[r2SCAN+rVV10] rock-salt PbS, chromium interstitial: Q_Bader(Cr), q = +3 = 1.24 e, Q_Bader(Cr), q = +2 = 1.10 e, Q_Bader(Cr), q = +1 = 0.94 e